{"compound": "NiW₂P₃", "space_group": "C2/m, No. 12", "method": "DFT (r2SCAN)", "avg. Bader charge (W) [e]": 1.02, "avg. Bader charge (Ni) [e]": 0.18, "avg. Bader charge (P) [e]": -0.74}
{"compound": "Sr3Be2O5", "space_group": "P21/c", "method": "r2SCAN shifted to the HSE06 gap", "refractive index extrapolated to infinite wavelength": 1.75, "high-frequency dielectric constant ε∞": 3.05, "n at 589 nm": 1.77, "zero-frequency electronic birefringence Δn(0)": 0.006, "optical anisotropy Δn (589 nm)": 0.009, "Abbe no.": 49}
{"compound": "SrMnB₂O₆", "space_group": "R-3, No. 148", "method": "r2SCAN+U shifted to the HSE06 gap", "refractive index extrapolated to infinite wavelength": 2.00, "high-frequency dielectric constant ε∞": 3.99, "n at 589 nm": 2.09, "zero-frequency electronic birefringence Δn(0)": 0.200, "optical anisotropy Δn (589 nm)": 0.244, "Abbe no.": 14}
{"compound": "MgNi6As3P", "space_group": "P-6m2", "method": "DFT (r2SCAN)", "reflectance (λ = 450 nm) [%]": 42, "reflectance (λ = 550 nm) [%]": 44, "reflectance (λ = 633 nm) [%]": 49, "reflectance (λ = 650 nm) [%]": 50}
{"compound": "MnIn5Br8", "space_group": "R3m", "method": "r2SCAN+U+rVV10 shifted to the HSE06 gap", "refractive index perpendicular to the c axis at 589 nm": 1.89, "n (E ∥ c, λ = 589 nm)": 2.22}
{"compound": "bartelkeite (PbFeGe₃O₇(OH)₂·H₂O)", "method": "r2SCAN+U", "C44 [GPa]": 42.2, "C55 [GPa]": 44.5, "C66 [GPa]": 45.1, "C15 [GPa]": -4.6, "C25 [GPa]": -6.0, "C35 [GPa]": 7.9}
{"compound": "VHBr₄", "space_group": "C2/c, No. 15", "method": "r2SCAN+U+rVV10", "intralayer electron effective mass [m_e]": 7.0, "electron DOS effective mass [m_e]": 9.0, "Nc at 300 K [cm^-3]": 6.8e+20, "energy separation to the next conduction band of the same spin [eV]": 0.00, "absolute energy difference between the majority- and minority-spin conduction band edges [eV]": 1.29, "valence-band hole effective mass [m_e]": 2.3}
{"compound": "CuAuZn6", "space_group": "P-1", "method": "DFT (r2SCAN)", "nearest-neighbour spacing d(Zn–Zn) [Å]": 2.48, "minimum copper–zinc bond distance d_min [Å]": 2.57, "minimum gold–zinc bond distance d_min [Å]": 2.70}